HfNb2CN2 [P-3m1]; MACE-MPA-0 (machine-learned potential); elastic tensor component C44 151.6 GPa; Hill-averaged Poisson ratio 0.302; polycrystalline longitudinal sound velocity 6.614 km s⁻¹; polycrystalline shear wave velocity 3.521 km s⁻¹; Debye temperature ΘD from the average sound velocity 520.9 K
AlCrWC [P6₃mc]; MACE-MPA-0 (machine-learned potential); elastic tensor component C44 116.2 GPa; Hill-averaged Poisson ratio 0.284; polycrystalline longitudinal sound velocity 6.188 km s⁻¹; polycrystalline shear wave velocity 3.400 km s⁻¹; Debye temperature ΘD from the average sound velocity 487.4 K